Simulation summary

[OFR2] rhombohedral Zr2S3 in R-3, Sc_Zr (site 2 of 3), sublattice concentration 1/16 (remark: doubtful: it includes the strain energy of another functional's geometry): ΔE_sub = -0.72 eV
[r2SCAN] trigonal SrCaZn2Sn2 in P3m1 (remark: doubtful: it relaxed to a cell whose proportions differ from the given one's by over 8%): incompressibility = 44 GPa
[vdW-DF2] tetragonal LaPd4AlIn in I-4m2: density of states N(E) averaged over approximately EF ± 0.4 eV = 0.446 states/eV per atom, energy relative to the composition-weighted average of LaPd4In2 and LaPd4Al2 in their I4/mmm forms = 17.74 meV/atom
[HSE06] trigonal Y3AsTe2 in P-3m1, Zr_Y (next to 3 As and 3 Te), sublattice concentration 1/12: density of states N(E) averaged over approximately EF ± 0.4 eV = 0.439 states/eV per atom
[HSE06] tetragonal Ta2Ni4AlGe5 in I4/mmm (remark: doubtful: the cell and its end members may not have kept one structure): energy relative to the composition-weighted average of TaNi2Al3 and TaNi2Ge3 in their P4/mmm forms = -33.73 meV/atom
[HSE03] rhombohedral Rh4P4Se3S in R3: median optical transition energy = 3.848 eV
[HISS] rhombohedral MgHg3SeTe3 in R3m, (11-20) surface plane, t_film = 6.8 Å: VBM depth below vacuum = 5.84 eV
[PBEsol] orthorhombic WP2 in Cmc2_1, (100) surface plane, t_film = 6.3 Å: surface energy σ = 2.61 J m⁻²
[LDA] Zr3TiS8 in R-3m, sheet, 3 layers: VBM depth below vacuum = 6.40 eV
[PET-MAD-S 1.6 (machine-learned potential)] tetragonal Zn4SSePoTe in I-4: transverse elastic wave velocity in the polycrystal = 2.088 km s⁻¹, Debye temperature derived from elastic moduli = 236.2 K
[PET-MAD-S 1.6 (machine-learned potential)] tetragonal Sc2Hf3ZrZn6 in I4mm: transverse elastic wave velocity in the polycrystal = 1.885 km s⁻¹, Debye temperature derived from elastic moduli = 240.9 K
[HSE12] A15 Cr3Ir, Sn_Ir, Sn doping level: 25%: density of states N(E) averaged over approximately EF ± 0.4 eV = 0.549 states/eV per atom
[PBEsol] orthorhombic HfCrSi in Pnma, (100) surface plane, t_film = 13.3 Å: net magnetic moment μ = 0.25 μ_B/atom
[r2SCAN] Ta4CN3 in P-6m2, O substituting for N (site 1 of 2), 1 in 12: cell parameter a = 2.960 Å, c = 11.53 Å, average distance from the dopant site to its 6 nearest neighbors = 2.271 Å, atomic volume change ΔΩ/Ω0 = 0.120 %
[TM] rhombohedral Mg2Ti3AlS8 in R-3m, neutral Mg_Ti, simulation box of 28 atoms: density of states N(E) averaged over approximately EF ± 0.4 eV = 0.395 states/eV per atom, spin polarization near the Fermi level = 77.81 %, total spin moment per cell = 3.993 Bohr magnetons, largest atomic spin magnetic moment = 0.706 Bohr magnetons
[AM05] Sr3CaS4 in P4/mmm, (110) surface, 8.8 Å film: VBM depth below vacuum = 4.10 eV